- interface of Si₁₋ₓGeₓ (x = 0.90625) with Si, coherently strained to (001)-oriented Si₀.₃₇₅Ge₀.₆₂₅: HSE06 + SOC CBO (Si relative to Si₀.₀₉₃₇₅Ge₀.₉₀₆₂₅) -0.716 eV, VBO (Si₀.₀₉₃₇₅Ge₀.₉₀₆₂₅ relative to Si) 0.626 eV, calculated bandgap of Si₀.₀₉₃₇₅Ge₀.₉₀₆₂₅ 0.802 eV, calculated bandgap of Si 0.711 eV
- film of rhombohedral InF₃(01-12) on TiO₂(101) (I4₁/amd): r2SCAN+rVV10 work of separation per unit area 1.02 J/m2, minimum distance across the interface d_min 2.01 Å, interfacial dipole 0.854 eV
- PtSeTe on WTeSe: r2SCAN+rVV10 with HSE06 band edges CBO (PtSeTe relative to WTeSe) 0.160 eV
- film of rock-salt LiF(100) on tetragonal MgH₂(110): r2SCAN+rVV10 work of separation per unit area 0.442 J/m2, minimum distance across the interface d_min 1.81 Å, interfacial dipole -2.03 eV
- film of tetragonal LuPO₄(100) on rhombohedral RbYS₂(0001): r2SCAN+rVV10 work of separation per unit area 0.183 J/m2, minimum distance across the interface d_min 3.01 Å, interfacial dipole 0.559 eV
- monoclinic MgWO₄(110)/cubic CdS(110) interface: r2SCAN+rVV10 with HSE06 band edges VBO (MgWO₄ relative to CdS) -2.08 eV, CBO (MgWO₄ relative to CdS) 0.622 eV
- film of fcc Cu(100) on orthorhombic MoP₂(010): r2SCAN+rVV10 work of separation per unit area 2.26 J/m2, minimum distance across the interface d_min 2.23 Å, work function difference (Cu minus MoP₂) -0.312 eV
- tetragonal Ca₂Mn₂ZnAs₂O₂ (space group I4/mmm, No. 139): r²SCAN average volume per atom 16.3 Å^3/atom
- hexagonal Sc₅Si₃(10-10)/hexagonal ZnO(11-20) contact: r2SCAN+rVV10 with HSE06 band edges (remark: this method failed a lab check: a barrier's change between two metals on one substrate) Schottky barrier Φn -0.0617 eV, Schottky barrier Φp 2.58 eV
- film of hexagonal LaCu₂(10-10) on orthorhombic La₂TiO₅(001): r2SCAN+rVV10 (remark: this method failed a lab check: work of separation) work of separation per unit area 1.58 J/m2
- Pmmn RuB2(001) on P42/mnm SnO2(110), fit 4: r2SCAN+rVV10 minimum distance across the interface d_min 1.92 Å, interfacial dipole -2.62 eV
- cubic CdO (space group Fm-3m, No. 225): GGA-PBEsol density ρ 8.27 g/cc, signed distance to the hull of all other phases (positive above) -288 meV atom⁻¹, N(EF) 0.05 per eV per atom; vs experimental value: density 8 g/cm³
- Fm-3m CaO(100) on R-3m SrNiF6(10-10): r2SCAN+rVV10 with HSE06 band edges VBO (CaO relative to SrNiF₆) 2.50 eV, CBO (CaO relative to SrNiF₆) 3.98 eV
- film of cubic KBr(100) on antiperovskite Na₃OCl(100): r2SCAN+rVV10 work of separation per unit area 0.726 J/m2, minimum distance across the interface d_min 2.59 Å, interfacial dipole -0.707 eV
- hexagonal Nb₇C₃ (space group P6₃, No. 173): r²SCAN calculated E_gap 0.00 eV
- P6222 NbGe2(10-10) on F-43m AlAs(110): r2SCAN+rVV10 with HSE06 band edges (remark: this method failed a lab check: a barrier's change between two metals on one substrate) Schottky barrier Φn 0.946 eV, Schottky barrier Φp 1.03 eV
- orthorhombic Mn₂FeB₂ (space group Cmmm, No. 65): r²SCAN G-modulus 167 GPa, modulus of elasticity 407 GPa
- film of rock-salt KH(100) on tetragonal PbTiO₃(100): r2SCAN+rVV10 work of separation per unit area 1.77 J/m2, minimum distance across the interface d_min 1.95 Å, interfacial dipole -2.06 eV
- film of orthorhombic KNbO₃(010) on perovskite CaSnO₃(001): r2SCAN+rVV10 work of separation per unit area 2.57 J/m2, minimum distance across the interface d_min 2.05 Å, interfacial dipole 0.152 eV
- film of fcc Pt(111) on bcc Na(111), lattice match 4: r2SCAN+rVV10 work of separation per unit area 2.19 J/m2, minimum distance across the interface d_min 2.69 Å, work function difference (Pt minus Na) 3.12 eV
- film of fcc Pt(100) on cubic ScF₃(100): r2SCAN+rVV10 minimum distance across the interface d_min 2.23 Å, interfacial dipole 0.0419 eV
- cubic PbS(100)/tetragonal Ba₂CaWO₆(110) interface: r2SCAN+rVV10 with HSE06 band edges VBO (PbS relative to Ba₂CaWO₆) 3.04 eV, CBO (PbS relative to Ba₂CaWO₆) -0.757 eV
- orthorhombic Y₃TaO₇(100)/monoclinic HfSe₃(001) interface: r2SCAN+rVV10 with HSE06 band edges VBO (Y₃TaO₇ relative to HfSe₃) -0.0761 eV, CBO (Y₃TaO₇ relative to HfSe₃) 4.16 eV
- film of zinc-blende AlSb(110) on rhombohedral RbHoSe₂(10-14): r2SCAN+rVV10 work of separation per unit area 0.508 J/m2, minimum distance across the interface d_min 2.45 Å, interfacial dipole 1.32 eV
- 1T-TaS₂/1L MoSe₂: r2SCAN+rVV10 with HSE06 band edges (remark: this method failed a lab check: a barrier's change between two contacts, against spectra) Schottky barrier Φn 1.23 eV, Schottky barrier Φp 0.573 eV
- fluorite CaF₂(110)/monoclinic AlNbO₄(20-1) interface: r2SCAN+rVV10 with HSE06 band edges VBO (CaF₂ relative to AlNbO₄) -3.31 eV, CBO (CaF₂ relative to AlNbO₄) 1.07 eV
- cubic Si(110)/orthorhombic InGaN₂(100) [wurtzite (11-20)] interface: r2SCAN+rVV10 with HSE06 band edges VBO (Si relative to InGaN₂) 0.943 eV, CBO (Si relative to InGaN₂) 0.465 eV
- film of fcc Pt(111) on trirutile ZnSb₂O₆(100): r2SCAN+rVV10 minimum distance across the interface d_min 2.01 Å, interfacial dipole -1.27 eV
- Mo(110)/wurtzite-structured ZnO(10−10) stack: r2SCAN+rVV10 equilibrium interface separation deq 2.03 Å
- interface of Si with Ge, coherently strained to (001)-oriented Si₀.₉₂Sn₀.₀₈: HSE06 + SOC CBO (Ge relative to Si) 0.644 eV, VBO (Si relative to Ge) -0.838 eV, calculated bandgap of Si 0.857 eV, calculated bandgap of Ge 0.663 eV; vs experimental value: the interface of Ge with Si: valence band offset 0.78 eV (in size, unstrained, derived from SiGe alloy core levels assumed as reference, spatially resolved EELS); the interface of Si with Ge: conduction band offset 0.15 eV (in size, n-N isotype heterojunction, C-V intercept)
- film of cubic Ar(100) on rock-salt HoN(100): r2SCAN+rVV10 work of separation per unit area 0.185 J/m2, minimum distance across the interface d_min 3.29 Å, interfacial dipole -0.685 eV
- cubic CaS(100)/cubic GaP(100) interface, lattice match 2: r2SCAN+rVV10 with HSE06 band edges VBO (CaS relative to GaP) -1.31 eV, CBO (CaS relative to GaP) -0.132 eV